DFT results

When an O atom (neighbours In at 2.06 Å (which has 6 O), In at 2.08 Å (5 O), In at 2.14 Å (6 O); 3.62 Å from the defect) at an O vacancy (charge 0; the missing O was bonded to 4 Zn; nearest metals Zn at 1.5 Å, Zn at 1.6 Å, Zn at 1.7 Å, Zn at 2.9 Å and Zn at 3.2 Å) in amorphous oxide with a metal composition of In:Ga:Zn = 5:1:6 is calculated with HSE06 on r2SCAN geometries (remark: such values missed their lab check; a learned potential made the glass), the quadrupole coupling C_Q of ¹⁷O is 4.45 MHz and the field-gradient asymmetry η is 0.45. When Co(acac) adsorbed on Co/Si-terminated CoSi2(110) (acac: acetylacetonate) is calculated with rev-vdW-DF2, the net Bader charge on the adsorbate is -1.80 e, the work function change on adsorption (one adsorbate per 1.21 nm²) is -0.49 eV and the highest harmonic wavenumber of the adsorbate is 3040 cm-1. When one impact of a neutral 25 eV Ar atom on initially clean buckled-dimer Si(100)-p(2×2) with 8.5 F atoms added per nm² (incident along the normal, on a line that passes 0.78 Å from F 1.4 Å above the top and 0.24 Å from Si 0.1 Å below the top, slab at 0 K, at the moment of the greatest force on the projectile) is calculated with r2SCAN+rVV10 on r2SCAN geometries (remark: not checked against measurements; one trajectory, not a mean), the potential energy (relative to the slab at rest and the projectile far away) is 7.27 eV. We ran HSE06 on r2SCAN+rVV10 geometries on B1-phase ZnO with Na occupying 8.33% and Sc occupying 8.33% of cation sites (stress-free, one quasi-random Zn40Na4Sc4O48 cell) (remark: not checked against measurements) and found that its highest filled level relative to the wurtzite phase's (aligned at the anions) is -0.11 eV and its lowest empty level relative to the wurtzite phase's (aligned at the anions) is 0.38 eV. We ran r2SCAN+rVV10 on ferroelectric orthorhombic Hf₀.₅Zr₀.₅O₂ (space group Pca21) with 1.56% of the anion sites occupied by S (stress-free, one quasi-random Hf16Zr16O63S cell, uniform polarization reversal with the polar and spacer layers swapping roles) (remark: not checked against measurements; another path to the same state is lower) and found that its switching barrier is 90.3 meV per formula unit. When Ta on Sb's site in stibnite Sb2S3 in Pnma (on the 4c site with 5 S neighbours at a mean 2.70 Å) is calculated with HSE06 (remark: a lower state may be missing; a charge may not be stable), the lowest stable charge is -2 e. When the close-packed A-type ledge, whose riser is a square microfacet, on the (111) face (titanium termination) of titanium nitride (TiN) in Fm3̄m (unreconstructed, one layer high) is calculated with PBEsol (remark: not checked against measurements; the unreconstructed terrace may be unstable against steps; not resolved from the numerical error), the step-step repulsion coefficient A (in an energy per length of A/w² for terraces of width w) is -442 meV Å. When the recoil ejection of O from the surface of O-modified Ru(101̄0) (6.5 O nm⁻² added to the bare surface) (kick along the outward normal to the O atom, which has 3 O-Ru bonds to the surface and is outermost, 0.92 nm² cell at 0 K) is calculated with PBEsol on r2SCAN geometries (remark: the same calculation in r2SCAN missed its lab check on differences between elements' cohesive energies), the frozen-atom removal energy (to take neutral O far away with every atom frozen) is 6.26 eV. When an O atom (bonded to 1 In, 1 Ga and 1 Zn; 3.38 Å from the defect) at interstitial H (charge -1; as a hydroxyl; nearest metals In at 2.4 Å, In at 2.6 Å, Zn at 2.6 Å, Zn at 2.8 Å and Ga at 2.9 Å) in melt-quenched amorphous InGaZnO₄ (quench rate 270 K/ps) is calculated with HSE06 on r2SCAN geometries (remark: such values missed their lab check; a learned potential made the glass; it may ionize in a larger cell; metals trap two of the electrons, and in HSE06 such forms are almost never as stable as charge +1; includes a lasting rearrangement of the glass), the quadrupole coupling C_Q of ¹⁷O is 4.83 MHz. We ran r²SCAN on ruthenium monosilicide (RuSi) in Pm3̄m (in shear on (112) along [-1-11], other stresses relaxed) (remark: past the first instability in r2SCAN) and found that its stiffness of the softest long-wavelength acoustic wave (at 17.5% shear strain) is 14.5 GPa. We ran transition-state theory with Eckart tunneling on ωB97M-V//ωB97X-D3(BJ) on SiH₃CH₃ + H₂ → SiH₄ + CH₄ (gas-phase protonolysis) (remark: this method missed its lab check on rates) and found that its log10 of the reaction probability per collision (100 °C, high-pressure limit) is -44.7, its log10 of the reaction probability per collision (200 °C, high-pressure limit) is -36.4, its log10 of the reaction probability per collision (300 °C, high-pressure limit) is -30.7 and its log10 of the reaction probability per collision (400 °C, high-pressure limit) is -26.6. When the reaction Zn(C2H5)* + WOF4* → Zn(C2H5)F* + WOF3* on W(110) is calculated with harmonic transition-state theory on r2SCAN+rVV10//rev-vdW-DF2 (remark: the same calculation in rev-vdW-DF2 missed its lab check on barriers; a lower path, on which other bonds change too, may exist; only an estimate, as no saddle converged), the log10 of the forward rate constant in s⁻¹ (200 °C, per site at unit coverages) is 0.9, the log10 of the forward rate constant in s⁻¹ (300 °C, per site at unit coverages) is 3.0 and the log10 of the forward rate constant in s⁻¹ (400 °C, per site at unit coverages) is 4.5. When a Zn atom (bonded to 4 O; 2.90 Å from the defect) (the higher in coupling of 2 such) at interstitial H (charge -1; as H on metal; nearest metals Zn at 1.6 Å, Zn at 1.8 Å, Ga at 2.8 Å, Zn at 2.9 Å and Zn at 2.9 Å) in amorphous Ga-Zn mixed oxide with a molar Ga-to-Zn ratio of 1:1 is calculated with LAK on r2SCAN geometries (remark: such values missed their lab check; a learned potential made the glass; usually not the lowest form at this charge; the sign means little, as η is near 1), the quadrupole coupling C_Q of ⁶⁷Zn is 30.3 MHz. We ran B3LYP-D4/C-PCM on the first intermediate in the aqueous cleavage of the Si-Si bond of Si(OH)3-Si(SiH3)(GeH3)2 (a cluster model of SiGe) by water (3 further explicit waters, in pure water, associative path; at this point: adduct) and found that its Si-Si distance (bond to the leaving group) is 2.357 Å. We ran HSE06 ΔSCF on r2SCAN+rVV10 geometries on an O atom (in HO2; bonded to H and O; donating an H bond to O) of reacted O3 (split into HO2 (with H from the slab, on Hf) and H2NO (with NH2 from the slab, with no bond to the surface)) on aminated monoclinic HfO₂(001) slab with 3.8 NH₂ and 3.8 OH per nm², both in bridge sites (coverage 0.95 per nm²) (remark: its lab check passed, but had no case like this; the surface is metastable, as it has a lower form; other products may be lower; less sure, as electrons probably drifted into a level that the hole pulls down) and found that its core-level O 1s binding energy (from the vacuum level of the adsorbate-free surface, calibrated to one measured line) is 537.27 eV and its core-level O 1s binding-energy shift (relative to the substrate's own line) is 2.58 eV. When Be on Ga's site next to S on N's site in wurtzite GaN in P63mc (charge 0, atom: Ga with 3 N at 1.91 to 1.92 Å and 1 S at 2.24 Å, 2.2 Å from the defect) is calculated with r²SCAN, the Bader charge of Ga (ground state) is 1.54 e and the change in the Bader charge of Ga (from the perfect crystal) is -0.07 e. When the reaction Si(CH3)2(OC(CH3)(CHC(CH3)(O)))* → acac* + Si(CH3)2* on Pt(111) (acac: acetylacetonate) is calculated with harmonic transition-state theory on rev-vdW-DF2 (remark: this method missed its lab check on barriers), the log10 of the forward rate constant in s⁻¹ (200 °C) is 7.0, the log10 of the forward rate constant in s⁻¹ (300 °C) is 8.3, the log10 of the forward rate constant in s⁻¹ (400 °C) is 9.2 and the log10 of the backward rate constant in s⁻¹ (300 °C, per site at unit coverages) is 11.7. We ran rev-vdW-DF2 on solid C15H39N4SbSi3 (SMILES C[Si](C)(C)[N]1CCN2CC[N]([Si](C)(C)C)[Sb]1[N]([Si](C)(C)C)CC2) (molecular crystal, space group R-3, 2 formula units per primitive cell) (remark: this method missed its lab check on differences between like compounds) and found that its change in zero-point energy on sublimation is -3.3 kJ/mol. We ran r²SCAN on a germanium substitutional on selenium in ordered Mg₀.₁₂₅Zn₀.₈₇₅Se in F4̄3m (an ordered alloy, on the 16e site with 4 Zn neighbours at a mean 2.47 Å) and found that its distance from the Ge atom to its nearest neighbour, Se (charge +4) is 2.57 Å, its displacement of the Ge atom from the lattice site (charge +4) is 1.98 Å, its distance from the Ge atom to its nearest neighbour, Zn (charge -1) is 2.35 Å, its displacement of the Ge atom from the lattice site (charge -1) is 0.07 Å, its distance from the Ge atom to its nearest neighbour, Zn (charge -2) is 2.32 Å and its displacement of the Ge atom from the lattice site (charge -2) is 0.04 Å. We ran r²SCAN on the C-H interstitial pair in ruthenium aluminide (RuAl) in Pm3̄m (CsCl type structure, 108-site supercell, 3.38 Å apart, sharing 1 host neighbour, C beside 2 Al and 4 Ru, H beside 2 Ru and 2 Al) (remark: not checked against measurements) and found that its binding energy (positive if they attract) is -0.023 eV. When the reaction Ta(N(CH3)2)2* → Ta(N(CH3)2)* + N(CH3)2* on Al-terminated Al3Ta(110) precovered with 17.2 Al per nm² (1.4 nm² cell) is calculated with harmonic transition-state theory on optB88-vdW//rev-vdW-DF2 (remark: the same calculation in rev-vdW-DF2 missed its lab check on clean surfaces' barriers; a lower path, on which other bonds change too, may exist), the log10 of the forward rate constant in s⁻¹ (200 °C) is 4.3, the log10 of the forward rate constant in s⁻¹ (300 °C) is 5.8 and the log10 of the forward rate constant in s⁻¹ (400 °C) is 6.9. We ran PBEsol on the band of the O-H stretch of weakly hydrogen-bonded OH bonded to Si (the lower in wavenumber of 2 such; 4 modes per cell) at the reacting site before the step O-H* + MoOCl4 → O-MoOCl3* + HCl on (101) surface of α-cristobalite SiO₂ with 4.9 Q³ silanols/nm² (1.6 nm² cell) (remark: not checked against measurements; rough, from few k-points) and found that its infrared intensity (per cell, summed over both in-plane directions) is 2100 km/mol. We ran RPBE//rev-vdW-DF2 on Rh(hfac)(CO)2 adsorbed on Rh(111) precovered with 2.5 CH3 per nm² (1.57 nm² cell, hfac: hexafluoroacetylacetonate) (remark: the same calculation in rev-vdW-DF2 missed its lab check on clean surfaces; the search may have missed a lower arrangement of the layer) and found that its adsorption energy (negative if bound) is -0.44 eV and its change in adsorption energy from the clean surface (positive if weaker) is -0.03 eV. We ran HSE06 on missing O atom near the interface of a HfO₂ film on GaN(0001) (1.9 Å into the amorphous HfO2 from interface 2, the N face, (000-1), of GaN against HfO2, at a site bonded to 2 Hf, Fermi level at the VBM of GaN, against O2 molecules) (remark: one site in one model; a nearby site is lower; a lower state of another sort isn't counted; includes a wider rearrangement of the stack; not converged with the cell's size; a lower structure may be missing; not checked against measurements) and found that its formation energy (charge +2) is -1.29 eV.